Computed values

SiMe3(OMe) adsorbed on amorphous SiO2 with 4.1 OH per nm², molecular adsorption, coverage 0.69 nm⁻²
functional: RPA+rSE@PBEsol//r2SCAN+rVV10
remark: not checked against measurements; one small patch, and a learned potential made the glass; the surface is metastable, as it has a lower form
E_ad (negative values indicate attraction to the surface): -1.00 eV

dissociation of adsorbed CH3NCH2CH2N into adsorbed CH2NCH2CH2N and H on the Al/Ni-terminated NiAl(110) surface
functional: r2SCAN+rVV10//rev-vdW-DF2
remark: not checked against measurements
reaction energy at infinite separation of the adsorbed species: 0.18 eV

an isolated pair of neutral Ru and Au atoms, lowest electronic state found, head-on collision, by centre-of-mass energy
functional: scalar-relativistic r2SCAN
remark: not checked against measurements
internuclear separation at closest approach for E = 1 eV: 1.952 angstrom
internuclear separation at closest approach for E = 3 eV: 1.868 angstrom
internuclear separation at closest approach for E = 10 eV: 1.691 angstrom
internuclear separation at closest approach for E = 30 eV: 1.470 angstrom
internuclear separation at closest approach for E = 100 eV: 1.206 angstrom
internuclear separation at closest approach for E = 300 eV: 0.972 angstrom

antipolar orthorhombic Pbca Hf0.5Zr0.5O2 with a calcium cation fraction of 3.12% and a compensating oxygen-vacancy concentration of 1.56% of O sites, film constrained in plane to the (001) net of the polar phase, biaxially strained by +3%, own lowest-energy orientation, alloy modeled by one Zr16Hf15CaO63 SQS
functional: LDA
remark: not checked against measurements
calculated band gap (counting any defect levels): 3.79 eV

AgBa [Pnma], crystal structure from r²SCAN, cell edges b, c, a in order of increasing length
functional: LAK + Boltzmann transport with a constant relaxation time
remark: the same calculation in r2SCAN missed its lab check on Hall coefficients for a constant mean free path; the mean Hall coefficient's sign depends on the scattering that is assumed
low-field ordinary Hall constant at 295 K for a field applied along the a direction (positive if hole-like): 4.05 ×10⁻¹⁰ m³/C
ordinary low-field Hall coefficient R_H for B ∥ b at 295 K (negative for electrons): -11.0 ×10⁻¹⁰ m³/C
295 K low-field ordinary Hall coefficient (B along c, electrons negative, holes positive): 6.42 ×10⁻¹⁰ m³/C
directional mean of the ordinary Hall coefficient for ω_cτ ≪ 1 at 295 K (R_H < 0 for electrons): -0.177 ×10⁻¹⁰ m³/C

an O vacancy near the interface of Hf0.5Zr0.5O2/SiO2 on Si(001), 1.8 Å into the amorphous Hf0.5Zr0.5O2 from interface 3, the second interface of SiO2 with Hf0.5Zr0.5O2, at a site bonded to 1 Hf + 1 Si, Fermi level at the VBM of Si, against O2 molecules
functional: r²SCAN
remark: one site in one model; not checked against measurements
formation energy, charge state 0: 5.53 eV

AlH2Cl on Al-terminated RuAl(100)
functional: optB88-vdW//rev-vdW-DF2
remark: the same calculation in rev-vdW-DF2 missed its lab check
adsorption energy, with more negative values meaning stronger binding: -2.41 eV
formation energy with Al(s), HCl(g) and H2(g) as reference states: -2.80 eV

the gas-phase dissociative electron attachment e⁻ + WO(OH) → W(OH)⁻ + O
functional: PBE0-D3(BJ)//ωB97X-D3(BJ)
remark: not checked against measurements
E_th (thermochemical, 0 K): 6.79 eV

mono-H-terminated Si(111), one H per top-layer Si, etch step (*Si)2SiF2 + HF(g) + HF(g) → (*Si)SiF3 + *SiH + HF(g) (HF breaking the Si-Si back bond, with a second HF as the proton's relay; once the site has reacted with 1 HF), surface area of 1.15 nm² per cell
functional: ωB97M-V//r2SCAN+rVV10
remark: r2SCAN+rVV10 missed its lab check on barriers
activation barrier relative to the adsorbed state: 1.67 eV
TS energy relative to separated reactants: 1.01 eV
E_a,rev (from the adsorbed products): 2.54 eV

hydroxylated α-Al2O3(0001) surface with 15.3 bridging OH groups per nm², band of the bend of OH bonded to two Al and Hf (the lower in wavenumber of 2 such; 2 modes per cell) at the reacting site after the step O-H* + HfCl4 → O-HfCl3* + HCl, in-plane cell area of 1.4 nm²
functional: r2SCAN+rVV10
remark: not checked against measurements; the product may have lower forms
IR band intensity per simulation cell (electric field along the surface normal): 11 km/mol

gaseous AlMe2(vinyl)
functional: PBE0-D3(BJ)
shortest Al-C distance, centre to ligand: 1.949 angstrom
d_max(Al-C), center to ligand: 1.954 angstrom
intrinsic atomic orbital partial charge on the central aluminum: 1.14 e
QTAIM charge on the central Al: 2.30 e

m-HfO2, Mg replacing Hf (Mg(Hf)), charge -1, spin 1/2, about C1 symmetry, nucleus: Hf with 7 O at 2.03 to 2.22 Å, 2.16 Å from the atom with the most spin
functional: PBEsol on HSE06 geometries
remark: this charge is never the stable one
spin density integrated over the atom's Voronoi cell: -0.011 electrons

diffusion of the Sc vacancy along the coincidence interface of Al3Sc(111) with Ti-terminated TiN(111), surface cell ratio 1:4, misorientation 0°, ε1 = -3.4% and ε2 = -3.4% in TiN
functional: RPBE
remark: the same calculation in r2SCAN missed its lab check; an idealized interface
energy of the defect at the boundary minus that of the same defect in bulk Al3Sc: 0.14 eV

tetragonal (P42/nmc) ZrO2 with uncompensated vacancies on 3.12% of the O sites, clamped to the polar phase's (001) plane at +2% biaxial strain, in its own lowest orientation, Zr32O62 cell
functional: r2SCAN+rVV10
remark: not checked against measurements; the atoms moved further after the cell was relaxed, which leaves some stress
min(a_pc, b_pc, c_pc): 5.024 angstrom
intermediate pseudocubic lattice parameter: 5.164 angstrom
largest of the three pseudocubic cell lengths: 5.374 angstrom

GaInO4Zn [P2/m], H interstitial defect adjacent to a Zn vacancy (H(i)–V(Zn)), no cation disorder, net spin moment per supercell 1 μB in charge state +2 and 0 μB in charge state +1
functional: DD-r2SCAN
(+2/+1) charge transition level above the VBM: 0.94 eV
(+2/+1) charge transition level below the CBM: 3.14 eV

anatase O2Ti [I4_1/amd], H interstitial defect adjacent to F replacing O (H(i)–F(O)), charge +2, C1 but nearly Cs symmetry, atom: the defect's H, with 1 O as neighbours
functional: r²SCAN
remark: the defect's name may not fit its relaxed structure
largest wavenumber from the one-atom partial Hessian (rest of the lattice frozen): 3471 cm^-1
Einstein wavenumber along the intermediate principal axis (all other atoms fixed): 901 cm^-1
lowest principal Einstein frequency of the atom with the rest of the lattice held fixed: 739 cm^-1